Relaxed structures from a DFT study of Ta on Ge's site in Ge4SeS3 (P-1)

They can include metastable forms and reference structures, such as a clean host or a free molecule. Learned potentials proposed many of the starting structures, and made any amorphous part.

A periodic cell (Ge31S24Se8Ta, charge -1, atomic moments summing to 1.2 μB), relaxed in r2SCAN+rVV10:
64
Lattice="2.3529 -11.3034 -0.0003 -11.5463 -0.0593 -0.0006 -3.515 2.8268 -10.6645" pbc="T T T"
Ta -1.389 -7.126 -10.089
Ge -5.702 1.024 -9.458
Ge -6.776 -7.485 -9.414
Ge -10.282 -4.623 -9.441
Ge -13.734 -1.867 -9.404
Ge -7.998 -1.811 -9.414
Ge -4.492 -4.648 -9.349
Ge -11.36 0.925 -9.315
S -3.56 -7.899 -9.198
S -12.669 -4.894 -9.209
S -9.112 -7.946 -9.089
S -10.362 -2.207 -9.072
S -4.582 -2.229 -9.063
S -13.761 0.531 -9.102
S -8.093 0.586 -9.077
S -6.872 -5.051 -9.048
Se -0.622 -7.744 -7.546
S -9.757 -5.061 -7.07
S -5.136 0.638 -7.082
S -3.914 -5.076 -7.018
Se -6.29 -7.86 -6.903
Se -7.482 -2.191 -6.912
Se -1.714 -2.149 -6.9
S -10.884 0.575 -6.941
Ge -9.754 -7.469 -6.824
Ge -3.751 -7.489 -6.779
Ge -1.532 -4.7 -6.775
Ge -2.783 1.13 -6.829
Ge -7.394 -4.728 -6.695
Ge -10.741 -1.831 -6.701
Ge -4.964 -1.749 -6.707
Ge -8.5 0.927 -6.701
Ge -1.934 -6.707 -3.954
Ge -8.847 -1.137 -3.966
Ge -4.181 -9.47 -3.898
Ge -7.705 -6.821 -3.861
Ge -5.31 -3.868 -3.93
Ge -11.14 -3.838 -3.881
Ge -3.052 -1.067 -3.893
Ge -9.967 -9.493 -3.842
Se -10.953 -6.404 -3.791
S -1.769 -9.114 -3.707
Se -5.184 -6.4 -3.698
S -8.728 -3.532 -3.653
Se -6.342 -0.718 -3.745
S -2.936 -3.476 -3.618
Se -12.11 -0.676 -3.492
S -7.628 -9.211 -3.413
S -4.568 -9.223 -1.552
S -2.281 -6.331 -1.587
S -5.795 -3.53 -1.579
S -3.54 -0.612 -1.573
S -8.133 -6.305 -1.548
S 0.006 -3.53 -1.536
S -9.138 -0.793 -1.547
S 0.991 -9.007 -1.446
Ge -1.463 -9.476 -1.316
Ge 0.987 -6.505 -1.266
Ge -8.193 -3.892 -1.296
Ge -2.334 -3.897 -1.266
Ge -4.65 -6.871 -1.216
Ge -5.888 -1.103 -1.249
Ge -7.336 -9.847 -1.076
Ge -11.458 -0.803 -1.039

A periodic cell (Ge31S24Se8Ta, charge -3, atomic moments summing to 1.1 μB), relaxed in r2SCAN+rVV10 with forces of up to 0.14 eV/Å left:
64
Lattice="2.3529 -11.3034 -0.0003 -11.5463 -0.0593 -0.0006 -3.515 2.8268 -10.6645" pbc="T T T"
Ta -1.44 -7.084 -10.096
Ge -5.638 1.019 -9.463
Ge -6.733 -7.49 -9.396
Ge -10.243 -4.652 -9.413
Ge -4.449 -4.674 -9.358
Ge -13.673 -1.919 -9.366
Ge -7.977 -1.808 -9.416
Ge -11.313 0.915 -9.327
S -3.557 -7.93 -9.197
S -12.634 -4.872 -9.172
S -9.072 -7.957 -9.081
S -10.338 -2.216 -9.067
S -4.536 -2.239 -9.058
S -13.703 0.493 -9.098
S -8.068 0.589 -9.1
S -6.848 -5.061 -9.039
Se -0.61 -7.737 -7.546
S -5.107 0.617 -7.085
S -9.735 -5.077 -7.04
S -3.873 -5.117 -7.019
S -10.845 0.559 -6.954
Se -6.281 -7.869 -6.882
Se -7.457 -2.209 -6.908
Se -1.694 -2.176 -6.85
Ge -9.725 -7.507 -6.804
Ge -2.735 1.117 -6.842
Ge -3.718 -7.52 -6.745
Ge -7.358 -4.758 -6.678
Ge -1.484 -4.753 -6.728
Ge -10.711 -1.851 -6.688
Ge -4.933 -1.773 -6.71
Ge -8.459 0.907 -6.719
Ge -1.972 -6.69 -3.992
Ge -8.897 -1.102 -3.968
Ge -9.99 -9.489 -3.88
Ge -4.173 -9.44 -3.901
Ge -7.773 -6.817 -3.892
Ge -5.351 -3.854 -3.949
Ge -11.206 -3.819 -3.877
Ge -3.038 -1.044 -3.923
Se -10.979 -6.391 -3.8
Se -6.367 -0.705 -3.769
S -1.761 -9.094 -3.738
Se -5.224 -6.386 -3.727
S -8.773 -3.502 -3.65
S -2.958 -3.464 -3.639
Se -12.119 -0.652 -3.516
S -7.676 -9.186 -3.435
S -4.578 -9.196 -1.576
S -8.172 -6.293 -1.561
S -2.338 -6.326 -1.592
S -0.05 -3.564 -1.551
S -5.83 -3.523 -1.59
S -9.159 -0.773 -1.554
S -3.549 -0.605 -1.593
S 0.96 -8.97 -1.41
Ge -1.472 -9.451 -1.322
Ge 0.926 -6.483 -1.266
Ge -8.241 -3.894 -1.3
Ge -2.374 -3.89 -1.285
Ge -5.896 -1.088 -1.277
Ge -4.705 -6.853 -1.237
Ge -7.404 -9.876 -1.004
Ge -11.451 -0.699 -0.944

A periodic cell (Ge31S24Se8Ta, charge -2, atomic moments summing to 0.6 μB), relaxed in r2SCAN+rVV10 with forces of up to 0.14 eV/Å left:
64
Lattice="2.3529 -11.3034 -0.0003 -11.5463 -0.0593 -0.0006 -3.515 2.8268 -10.6645" pbc="T T T"
Ta -1.433 -7.086 -10.095
Ge -5.682 1.005 -9.48
Ge -6.777 -7.492 -9.409
Ge -4.475 -4.671 -9.35
Ge -10.27 -4.635 -9.434
Ge -13.693 -1.907 -9.398
Ge -7.991 -1.818 -9.424
Ge -11.353 0.918 -9.338
S -3.58 -7.923 -9.221
S -12.658 -4.866 -9.194
S -9.105 -7.947 -9.084
S -10.35 -2.21 -9.07
S -4.553 -2.247 -9.07
S -13.733 0.5 -9.108
S -8.081 0.573 -9.096
S -6.867 -5.06 -9.043
Se -0.648 -7.729 -7.553
S -9.756 -5.054 -7.064
S -5.115 0.619 -7.104
S -3.891 -5.101 -7.023
S -10.872 0.571 -6.963
Se -6.287 -7.868 -6.902
Se -7.466 -2.196 -6.923
Se -1.707 -2.161 -6.883
Ge -2.762 1.13 -6.85
Ge -9.773 -7.476 -6.826
Ge -3.738 -7.515 -6.798
Ge -1.507 -4.709 -6.75
Ge -7.39 -4.733 -6.691
Ge -10.729 -1.83 -6.693
Ge -4.94 -1.766 -6.72
Ge -8.493 0.917 -6.715
Ge -1.935 -6.703 -3.977
Ge -8.896 -1.096 -3.978
Ge -9.968 -9.484 -3.868
Ge -4.176 -9.463 -3.903
Ge -7.723 -6.841 -3.89
Ge -5.33 -3.864 -3.941
Ge -11.189 -3.814 -3.883
Ge -3.041 -1.043 -3.922
Se -10.966 -6.384 -3.809
Se -6.367 -0.716 -3.774
S -1.761 -9.108 -3.729
Se -5.197 -6.396 -3.718
S -8.771 -3.495 -3.664
S -2.957 -3.464 -3.643
Se -12.12 -0.648 -3.489
S -7.653 -9.201 -3.42
S -4.541 -9.218 -1.571
S -8.154 -6.286 -1.578
S -2.289 -6.328 -1.61
S -5.821 -3.519 -1.597
S -0.04 -3.537 -1.559
S -9.159 -0.778 -1.554
S -3.556 -0.602 -1.602
S 0.973 -8.97 -1.418
Ge -1.468 -9.449 -1.331
Ge 0.961 -6.492 -1.285
Ge -8.222 -3.885 -1.315
Ge -2.351 -3.882 -1.291
Ge -5.9 -1.083 -1.282
Ge -4.652 -6.881 -1.242
Ge -7.396 -9.884 -0.99
Ge -11.447 -0.686 -0.95

A periodic cell (Ge31S24Se8Ta, charge -2, atomic moments summing to 1.7 μB), relaxed in r2SCAN+rVV10 with forces of up to 0.21 eV/Å left:
64
Lattice="2.3529 -11.3034 -0.0003 -11.5463 -0.0593 -0.0006 -3.515 2.8268 -10.6645" pbc="T T T"
Ta -1.405 -7.114 -10.109
Ge -5.669 1.046 -9.465
Ge -6.754 -7.469 -9.429
Ge -10.273 -4.632 -9.442
Ge -4.48 -4.647 -9.373
Ge -13.716 -1.887 -9.388
Ge -7.99 -1.808 -9.426
Ge -11.337 0.934 -9.328
S -3.547 -7.896 -9.189
S -12.669 -4.889 -9.191
S -9.09 -7.944 -9.101
S -6.877 -5.043 -9.063
S -10.36 -2.201 -9.075
S -4.572 -2.217 -9.072
S -13.741 0.521 -9.107
S -8.084 0.593 -9.101
Se -0.603 -7.723 -7.564
S -9.755 -5.078 -7.059
S -5.127 0.643 -7.086
S -3.916 -5.079 -7.022
S -10.865 0.567 -6.953
Se -6.3 -7.85 -6.906
Se -7.483 -2.186 -6.916
Se -1.71 -2.133 -6.868
Ge -9.725 -7.488 -6.813
Ge -1.539 -4.709 -6.753
Ge -2.761 1.134 -6.843
Ge -3.755 -7.478 -6.744
Ge -7.385 -4.733 -6.701
Ge -10.731 -1.842 -6.704
Ge -4.964 -1.749 -6.715
Ge -8.481 0.931 -6.728
Ge -1.963 -6.696 -3.996
Ge -8.87 -1.119 -3.955
Ge -9.991 -9.483 -3.855
Ge -4.171 -9.472 -3.93
Ge -7.756 -6.801 -3.873
Ge -5.32 -3.879 -3.934
Ge -11.158 -3.831 -3.898
Ge -3.053 -1.057 -3.903
S -1.766 -9.103 -3.75
Se -10.967 -6.399 -3.813
Se -6.352 -0.73 -3.766
Se -5.209 -6.414 -3.712
S -8.739 -3.517 -3.66
S -2.936 -3.468 -3.616
Se -12.119 -0.671 -3.516
S -7.653 -9.19 -3.419
S -4.544 -9.212 -1.587
S -2.305 -6.342 -1.592
S -0.002 -3.597 -1.556
S -5.813 -3.526 -1.587
S -3.549 -0.602 -1.576
S 0.965 -8.982 -1.46
S -8.165 -6.297 -1.548
S -9.153 -0.788 -1.548
Ge -1.482 -9.463 -1.339
Ge 0.938 -6.469 -1.274
Ge -8.225 -3.89 -1.301
Ge -2.352 -3.916 -1.264
Ge -5.901 -1.096 -1.266
Ge -4.676 -6.862 -1.223
Ge -7.341 -9.835 -1.077
Ge -11.493 -0.834 -1.025

A periodic cell (Ge31S24Se8Ta, atomic moments summing to 0.6 μB), relaxed in r2SCAN+rVV10 with forces of up to 0.30 eV/Å left:
64
Lattice="2.3529 -11.3034 -0.0003 -11.5463 -0.0593 -0.0006 -3.515 2.8268 -10.6645" pbc="T T T"
Ta -1.483 -7.11 -10.079
Ge -5.716 0.944 -9.466
Ge -6.823 -7.456 -9.435
Ge -10.247 -4.602 -9.434
Ge -4.527 -4.614 -9.381
Ge -13.752 -1.853 -9.417
Ge -7.992 -1.833 -9.42
Ge -11.387 0.949 -9.341
S -3.55 -7.947 -9.211
S -12.657 -4.925 -9.199
S -9.157 -7.905 -9.123
S -6.905 -5.032 -9.056
S -10.365 -2.206 -9.079
S -4.602 -2.202 -9.074
S -13.785 0.548 -9.122
S -8.088 0.565 -9.097
Se -0.656 -7.699 -7.537
S -9.779 -5.049 -7.065
S -5.148 0.639 -7.091
S -3.948 -5.055 -7.033
S -10.89 0.577 -6.967
Se -6.33 -7.847 -6.933
Se -7.495 -2.181 -6.911
Se -1.728 -2.111 -6.904
Ge -9.762 -7.451 -6.83
Ge -3.815 -7.44 -6.764
Ge -1.572 -4.655 -6.756
Ge -2.798 1.146 -6.845
Ge -7.409 -4.714 -6.687
Ge -10.745 -1.827 -6.71
Ge -4.974 -1.755 -6.706
Ge -8.512 0.932 -6.722
Ge -1.919 -6.703 -3.978
Ge -8.872 -1.114 -3.973
Ge -4.136 -9.517 -3.941
Ge -7.699 -6.832 -3.865
Ge -5.289 -3.902 -3.934
Ge -11.136 -3.829 -3.884
Ge -3.055 -1.058 -3.904
Ge -9.91 -9.508 -3.836
S -1.728 -9.118 -3.765
Se -10.946 -6.394 -3.799
Se -6.355 -0.755 -3.763
Se -5.17 -6.443 -3.703
S -8.734 -3.505 -3.659
S -2.919 -3.468 -3.624
Se -12.115 -0.684 -3.47
S -7.579 -9.208 -3.4
S -4.387 -9.255 -1.565
S -8.13 -6.287 -1.555
S -2.26 -6.331 -1.605
S -5.791 -3.548 -1.594
S -3.577 -0.598 -1.588
S 0.004 -3.544 -1.529
S -9.169 -0.771 -1.526
Ge -1.563 -9.473 -1.37
S 1.029 -8.979 -1.443
Ge 0.992 -6.493 -1.279
Ge -8.188 -3.884 -1.307
Ge -2.345 -3.904 -1.274
Ge -5.905 -1.128 -1.262
Ge -4.608 -6.886 -1.226
Ge -7.272 -9.824 -1.037
Ge -11.461 -0.854 -1.007

A periodic cell (Ge31S24Se8Ta, atomic moments summing to 1.8 μB), relaxed in r2SCAN+rVV10 with forces of up to 0.13 eV/Å left:
64
Lattice="2.3529 -11.3034 -0.0003 -11.5463 -0.0593 -0.0006 -3.515 2.8268 -10.6645" pbc="T T T"
Ta -1.309 -7.195 -10.143
Ge -6.755 -7.479 -9.409
Ge -10.288 -4.617 -9.417
Ge -4.495 -4.628 -9.352
Ge -13.736 -1.87 -9.402
Ge -7.998 -1.805 -9.413
Ge -5.692 1.026 -9.42
Ge -11.35 0.928 -9.311
S -3.513 -7.879 -9.204
S -12.679 -4.942 -9.225
S -9.086 -7.946 -9.086
S -6.876 -5.049 -9.065
S -10.368 -2.201 -9.08
S -4.587 -2.207 -9.072
S -13.757 0.526 -9.108
S -8.082 0.598 -9.087
Se -0.584 -7.742 -7.564
S -9.772 -5.071 -7.074
S -5.133 0.654 -7.073
S -3.925 -5.065 -7.019
S -10.875 0.568 -6.951
Se -6.258 -7.844 -6.91
Se -7.491 -2.184 -6.922
Se -1.722 -2.151 -6.906
Ge -9.728 -7.48 -6.814
Ge -3.724 -7.473 -6.784
Ge -1.547 -4.7 -6.786
Ge -2.77 1.134 -6.831
Ge -7.398 -4.728 -6.723
Ge -10.747 -1.842 -6.707
Ge -4.967 -1.744 -6.721
Ge -8.488 0.941 -6.717
Ge -8.819 -1.173 -4.05
Ge -5.32 -3.863 -3.958
Ge -9.939 -9.509 -3.883
Ge -4.245 -9.488 -3.894
Ge -7.737 -6.787 -3.909
Ge -2.009 -6.668 -3.891
Ge -11.126 -3.839 -3.909
Ge -3.084 -1.049 -3.949
Se -11.021 -6.379 -3.704
Se -5.215 -6.401 -3.713
S -8.728 -3.559 -3.661
Se -6.334 -0.722 -3.747
S -1.872 -9.072 -3.61
S -2.948 -3.453 -3.639
Se -12.123 -0.699 -3.588
S -7.604 -9.188 -3.48
S -8.112 -6.329 -1.561
S -5.8 -3.521 -1.597
S -9.164 -0.785 -1.643
S -3.519 -0.636 -1.594
S -4.762 -9.175 -1.5
S 1.049 -9.067 -1.473
S -2.361 -6.269 -1.533
S -0.057 -3.39 -1.508
Ge -8.193 -3.909 -1.288
Ge -2.466 -3.824 -1.26
Ge -7.108 -9.77 -1.175
Ge -1.38 -9.534 -1.246
Ge -4.762 -6.728 -1.198
Ge -10.501 -6.643 -1.198
Ge -5.878 -1.104 -1.245
Ge -11.488 -1.028 -1.159

A periodic cell (Ge31S24Se8Ta, charge +2, atomic moments summing to 0.7 μB), relaxed in r2SCAN+rVV10 with forces of up to 0.16 eV/Å left:
64
Lattice="2.3529 -11.3034 -0.0003 -11.5463 -0.0593 -0.0006 -3.515 2.8268 -10.6645" pbc="T T T"
Ta -12.395 -7.584 -9.795
Ge -7.032 -7.273 -9.633
Ge -2.409 -1.619 -9.58
Ge -4.569 -4.568 -9.464
Ge -8.032 -1.765 -9.417
Ge -11.625 1.109 -9.377
Ge -10.145 -4.588 -9.343
Ge -5.708 0.895 -9.347
S -3.237 -7.993 -9.224
S -12.494 -5.169 -9.233
S -9.628 -7.787 -9.129
S -6.946 -4.938 -9.101
S -10.388 -2.19 -9.1
S -4.69 -2.172 -9.103
S -8.111 0.631 -9.091
S -14.046 0.89 -9.109
Se -6.423 -7.769 -7.143
Se -0.724 -7.674 -7.106
S -3.939 -5.038 -7.134
Se -1.808 -2.065 -7.096
S -9.757 -4.997 -6.963
S -5.224 0.625 -6.964
S -11.029 0.686 -7.044
Ge -3.854 -7.426 -6.865
Se -7.521 -2.162 -6.917
Ge -1.6 -4.623 -6.847
Ge -10.864 -1.72 -6.776
Ge -8.65 1.05 -6.762
Ge -9.754 -7.389 -6.697
Ge -7.368 -4.69 -6.677
Ge -5.009 -1.781 -6.68
Ge -2.894 1.105 -6.675
Ge -8.72 -1.232 -4.167
Ge -5.287 -3.891 -4.012
Ge -3.069 -1.097 -3.957
Ge -4.064 -9.543 -3.867
Ge -7.692 -6.769 -3.921
Ge -11.054 -3.946 -3.897
Ge -1.892 -6.785 -3.803
Se -5.167 -6.422 -3.784
Ge -9.921 -9.533 -3.748
S -8.67 -3.617 -3.683
S -2.91 -3.5 -3.692
Se -6.245 -0.766 -3.74
S -7.556 -9.193 -3.552
Se -12.087 -0.736 -3.649
Se -10.946 -6.445 -3.486
S -1.74 -9.152 -3.368
S -9.112 -0.799 -1.733
S -5.746 -3.571 -1.617
S -3.418 -0.775 -1.565
S -4.743 -9.183 -1.483
S -7.987 -6.361 -1.54
S -2.366 -6.267 -1.512
S -0.021 -3.363 -1.488
Ge -7.022 -9.781 -1.321
S 1.284 -9.258 -1.26
Ge -4.771 -6.674 -1.251
Ge -8.129 -3.928 -1.302
Ge -2.49 -3.819 -1.294
Ge -11.414 -1.076 -1.279
Ge -5.816 -1.179 -1.238
Ge -1.159 -9.748 -0.989
Ge -10.281 -6.817 -0.971

A periodic cell (Ge31S24Se8Ta, charge +3), relaxed in r2SCAN+rVV10:
64
Lattice="2.3529 -11.3034 -0.0003 -11.5463 -0.0593 -0.0006 -3.515 2.8268 -10.6645" pbc="T T T"
Ge -1.104 -7.306 -9.467
Ge -8.082 -1.794 -9.393
Ge -2.226 -1.815 -9.4
Ge -5.741 1.023 -9.406
Ge -6.8 -7.406 -9.338
Ge -4.578 -4.694 -9.317
Ge -10.304 -4.583 -9.322
Ge -11.396 0.992 -9.342
S -9.167 -7.858 -9.107
S -3.419 -7.865 -9.132
S -4.63 -2.274 -9.137
S -13.816 0.577 -9.148
S -8.096 0.647 -9.072
S -12.724 -5.006 -9.036
S -6.947 -5.004 -8.979
S -10.458 -2.179 -9.048
Se -0.527 -7.817 -7.067
S -5.127 0.583 -7.127
S -4.015 -5.051 -7.002
S -9.826 -5.006 -6.988
S -10.93 0.632 -6.957
Se -6.323 -7.806 -6.888
Se -7.558 -2.125 -6.918
Se -1.788 -2.135 -6.861
Ge -5.035 -1.81 -6.767
Ge -2.742 0.946 -6.825
Ge -3.811 -7.456 -6.75
Ge -9.595 -7.407 -6.74
Ge -1.666 -4.653 -6.677
Ge -10.8 -1.776 -6.674
Ge -8.554 0.979 -6.7
Ge -7.459 -4.639 -6.608
S -1.765 -9.131 -4.071
Ge -1.824 -6.563 -4.149
Ge -4.256 -9.598 -4.034
Ge -11.098 -3.783 -3.987
Ge -8.961 -1.103 -3.983
Ge -9.918 -9.526 -3.876
Ge -7.652 -6.826 -3.86
Ge -5.251 -3.903 -3.885
Ge -3.061 -1.151 -3.945
Se -10.906 -6.317 -3.846
Se -6.437 -0.773 -3.806
S -8.74 -3.478 -3.66
Se -5.117 -6.442 -3.631
Se -12.19 -0.712 -3.56
S -2.889 -3.502 -3.454
S -7.589 -9.202 -3.371
Ta -1.69 -9.196 -1.796
S -2.09 -6.658 -1.658
S -4.167 -9.284 -1.594
S 0.713 -8.936 -1.567
S -5.822 -3.485 -1.565
S -3.754 -0.254 -1.598
S -8.124 -6.303 -1.548
S 0.043 -3.503 -1.534
S -9.26 -0.735 -1.524
Ge -10.518 -6.561 -1.305
Ge -8.206 -3.883 -1.289
Ge -6.061 -1.086 -1.288
Ge -4.492 -6.852 -1.206
Ge -2.236 -3.914 -1.068
Ge -7.049 -9.753 -0.982
Ge -11.599 -1.174 -1.048

A periodic cell (Ge31S24Se8Ta, charge +1, atomic moments summing to 1.3 μB), relaxed in r2SCAN+rVV10 with forces of up to 0.18 eV/Å left:
64
Lattice="2.3529 -11.3034 -0.0003 -11.5463 -0.0593 -0.0006 -3.515 2.8268 -10.6645" pbc="T T T"
Ge -12.548 -7.455 -9.45
Ge -6.832 -7.26 -9.516
Ge -4.691 -4.686 -9.517
Ge -13.751 -1.882 -9.462
Ge -8.054 -1.785 -9.461
Ge -5.693 0.916 -9.46
Ge -10.301 -4.628 -9.369
Ge -11.415 0.999 -9.422
S -3.43 -7.898 -9.215
S -9.171 -7.849 -9.18
S -4.608 -2.278 -9.197
S -13.813 0.566 -9.151
S -12.678 -5.056 -9.058
S -7.02 -4.929 -9.066
S -10.422 -2.211 -9.097
S -8.09 0.631 -9.117
S -4.044 -5.049 -7.217
Se -6.362 -7.778 -7.087
S -5.123 0.582 -7.108
Se -0.561 -7.822 -6.965
S -9.8 -5.052 -7.011
Se -7.534 -2.116 -6.961
S -10.927 0.622 -7.045
Se -1.771 -2.137 -6.945
Ge -9.584 -7.457 -6.772
Ge -3.888 -7.389 -6.769
Ge -4.999 -1.829 -6.801
Ge -2.747 0.947 -6.801
Ge -8.552 0.996 -6.757
Ge -1.68 -4.667 -6.722
Ge -10.794 -1.785 -6.733
Ge -7.442 -4.629 -6.649
Ge -7.757 -6.734 -3.965
Ge -11.128 -3.905 -3.979
Ge -5.351 -3.818 -3.991
Ge -8.862 -1.075 -3.971
Ge -9.941 -9.565 -3.897
Ge -3.102 -1.046 -3.918
Ge -3.957 -9.492 -3.818
Ge -1.923 -6.881 -3.799
Se -5.23 -6.359 -3.823
S -7.581 -9.139 -3.674
Se -10.978 -6.439 -3.701
S -8.744 -3.492 -3.703
S -2.97 -3.459 -3.691
Se -12.119 -0.766 -3.721
Se -6.331 -0.712 -3.718
S -1.701 -9.179 -3.004
S -4.702 -9.111 -1.565
S -8.079 -6.286 -1.598
S -5.823 -3.521 -1.62
S -0.039 -3.509 -1.611
S -9.237 -0.682 -1.6
S -2.406 -6.225 -1.55
S -3.472 -0.744 -1.479
S 1.229 -9.068 -1.449
Ge -7.047 -9.56 -1.301
Ge -4.788 -6.664 -1.313
Ge -8.213 -3.873 -1.344
Ge -2.464 -3.823 -1.328
Ge -10.436 -6.682 -1.211
Ge -11.59 -1.166 -1.232
Ge -5.868 -1.127 -1.233
Ta -0.929 -9.731 -0.653

A periodic cell (Ge31S24Se8Ta, charge -1), relaxed in r2SCAN+rVV10 with forces of up to 0.15 eV/Å left:
64
Lattice="2.3529 -11.3034 -0.0003 -11.5463 -0.0593 -0.0006 -3.515 2.8268 -10.6645" pbc="T T T"
Ge -6.537 -7.097 -9.75
Ge -4.707 -5.038 -9.69
Ge -8.026 -1.795 -9.417
Ge -2.308 -1.788 -9.414
Ge -5.608 0.8 -9.375
Ge -11.551 1.143 -9.4
Ge -12.328 -7.555 -9.337
Ge -10.237 -4.644 -9.311
S -3.352 -8.044 -9.239
S -4.612 -2.195 -9.151
S -9.47 -7.8 -9.106
S -6.997 -4.893 -9.129
S -10.4 -2.211 -9.08
S -13.9 0.595 -9.065
S -8.055 0.596 -9.093
S -12.581 -5.113 -9.031
S -4.016 -5.148 -7.287
Se -6.362 -7.764 -7.211
S -10.958 0.649 -7.052
S -9.754 -5.051 -6.953
S -5.157 0.574 -6.996
Se -7.498 -2.17 -6.937
Se -1.755 -2.17 -6.922
Se -0.657 -7.821 -6.806
Ge -3.878 -7.472 -6.817
Ge -4.951 -1.862 -6.822
Ge -8.588 1.055 -6.773
Ge -9.637 -7.48 -6.747
Ge -7.367 -4.696 -6.687
Ge -1.696 -4.726 -6.728
Ge -10.787 -1.754 -6.743
Ge -2.795 0.943 -6.694
Ge -11.163 -3.869 -3.957
Ge -5.369 -3.828 -3.988
Ge -8.859 -1.061 -3.974
Ge -7.742 -6.707 -3.948
Ge -3.149 -1.046 -3.945
Ge -9.975 -9.481 -3.842
Ge -3.889 -9.494 -3.801
Se -5.225 -6.36 -3.789
S -7.585 -9.111 -3.668
Ge -1.921 -6.922 -3.749
S -8.775 -3.472 -3.679
S -2.991 -3.453 -3.693
Se -12.166 -0.7 -3.713
Se -6.343 -0.721 -3.686
Se -10.989 -6.385 -3.645
S -1.626 -9.234 -2.976
S -4.679 -9.115 -1.566
S -8.079 -6.245 -1.575
S -5.838 -3.528 -1.611
S -0.071 -3.453 -1.596
S -9.267 -0.643 -1.603
S -2.418 -6.208 -1.53
S -3.487 -0.828 -1.482
S 1.308 -9.004 -1.4
Ge -7.022 -9.521 -1.309
Ge -4.775 -6.658 -1.273
Ge -8.217 -3.851 -1.314
Ge -2.498 -3.798 -1.306
Ge -11.637 -1.101 -1.239
Ge -5.868 -1.123 -1.18
Ge -10.436 -6.664 -1.137
Ta -0.774 -9.863 -0.597

A periodic cell (Ge31S24Se8Ta, charge -1, atomic moments summing to 1.2 μB), relaxed in r2SCAN+rVV10 with forces of up to 0.22 eV/Å left:
64
Lattice="2.3529 -11.3034 -0.0003 -11.5463 -0.0593 -0.0006 -3.515 2.8268 -10.6645" pbc="T T T"
Ge -6.552 -7.142 -9.679
Ge -4.681 -4.884 -9.615
Ge -2.322 -1.76 -9.462
Ge -12.398 -7.538 -9.402
Ge -8.02 -1.8 -9.437
Ge -5.615 0.845 -9.389
Ge -11.508 1.116 -9.427
Ge -10.232 -4.662 -9.347
S -3.297 -7.961 -9.24
S -4.658 -2.148 -9.152
S -9.305 -7.833 -9.117
S -12.607 -5.104 -9.088
S -7.024 -4.89 -9.122
S -10.4 -2.229 -9.107
S -13.895 0.613 -9.098
S -8.053 0.615 -9.123
S -4.018 -5.113 -7.3
Se -6.296 -7.759 -7.206
S -10.94 0.634 -7.076
S -9.774 -5.054 -6.985
Se -1.773 -2.161 -6.972
S -5.174 0.616 -7.012
Se -0.583 -7.812 -6.875
Ge -3.808 -7.466 -6.855
Se -7.539 -2.126 -6.937
Ge -9.582 -7.492 -6.776
Ge -1.675 -4.702 -6.782
Ge -10.801 -1.775 -6.768
Ge -4.994 -1.82 -6.805
Ge -8.567 1.032 -6.797
Ge -7.403 -4.659 -6.706
Ge -2.789 0.956 -6.735
Ge -7.765 -6.707 -3.96
Ge -11.141 -3.894 -3.969
Ge -5.373 -3.815 -3.983
Ge -8.864 -1.058 -3.959
Ge -10.009 -9.478 -3.887
Ge -3.146 -1.055 -3.894
Ge -3.956 -9.472 -3.825
Ge -1.918 -6.916 -3.789
Se -5.235 -6.346 -3.836
S -7.619 -9.106 -3.69
Se -10.982 -6.415 -3.663
S -8.761 -3.477 -3.682
S -2.989 -3.468 -3.681
Se -12.171 -0.719 -3.738
Se -6.354 -0.698 -3.674
S -1.692 -9.199 -2.978
S -4.741 -9.084 -1.599
S -8.067 -6.291 -1.588
S -5.841 -3.539 -1.615
S -0.061 -3.468 -1.61
S -9.283 -0.649 -1.601
S 1.282 -9.092 -1.463
S -2.41 -6.232 -1.549
S -3.483 -0.811 -1.454
Ge -7.087 -9.518 -1.311
Ge -4.802 -6.654 -1.325
Ge -8.221 -3.886 -1.316
Ge -2.477 -3.833 -1.306
Ge -11.647 -1.11 -1.265
Ge -10.435 -6.767 -1.152
Ge -5.864 -1.125 -1.162
Ta -0.927 -9.803 -0.616

A periodic cell (Ge31S24Se8Ta, charge -3), relaxed in r2SCAN+rVV10 with forces of up to 0.17 eV/Å left:
64
Lattice="2.3529 -11.3034 -0.0003 -11.5463 -0.0593 -0.0006 -3.515 2.8268 -10.6645" pbc="T T T"
Ge -6.449 -7.112 -9.796
Ge -4.705 -5.047 -9.719
Ge -12.412 -7.549 -9.434
Ge -7.97 -1.798 -9.423
Ge -2.294 -1.794 -9.432
Ge -5.575 0.819 -9.391
Ge -11.452 1.105 -9.402
S -3.26 -7.957 -9.346
Ge -10.221 -4.684 -9.341
S -9.213 -7.873 -9.113
S -12.6 -5.108 -9.081
S -7.025 -4.894 -9.109
S -10.365 -2.239 -9.099
S -4.598 -2.119 -9.138
S -13.841 0.602 -9.089
S -8.012 0.6 -9.104
S -4.013 -5.135 -7.325
Se -6.263 -7.777 -7.21
S -10.886 0.601 -7.059
S -9.753 -5.08 -6.983
S -5.143 0.615 -7.011
Se -0.562 -7.823 -6.9
Ge -3.801 -7.478 -6.909
Se -1.724 -2.171 -6.944
Se -7.493 -2.143 -6.935
Ge -9.561 -7.528 -6.795
Ge -1.697 -4.722 -6.78
Ge -10.738 -1.808 -6.756
Ge -4.923 -1.837 -6.816
Ge -8.511 1.04 -6.774
Ge -7.358 -4.691 -6.718
Ge -2.764 0.949 -6.732
Ge -7.803 -6.686 -3.974
Ge -11.187 -3.877 -3.975
Ge -5.421 -3.793 -4
Ge -8.895 -1.044 -3.977
Ge -10.057 -9.429 -3.928
Ge -3.203 -1.03 -3.949
Ge -3.967 -9.441 -3.822
Ge -1.959 -6.92 -3.767
Se -5.265 -6.321 -3.84
Se -12.223 -0.675 -3.762
S -7.67 -9.085 -3.734
S -8.801 -3.464 -3.68
S -3.035 -3.433 -3.714
Se -6.391 -0.677 -3.668
Se -11.019 -6.389 -3.649
S -1.692 -9.194 -2.978
S -4.825 -9.041 -1.638
S -8.104 -6.272 -1.59
S -2.478 -6.181 -1.56
S -5.871 -3.52 -1.627
S -0.118 -3.442 -1.624
S -9.323 -0.612 -1.627
S 1.292 -9.095 -1.482
S -3.503 -0.855 -1.483
Ge -7.168 -9.478 -1.329
Ge -4.861 -6.614 -1.328
Ge -8.24 -3.872 -1.313
Ge -2.544 -3.772 -1.307
Ge -11.688 -1.074 -1.301
Ge 1.055 -6.736 -1.128
Ge -5.854 -1.063 -1.148
Ta -0.92 -9.853 -0.647
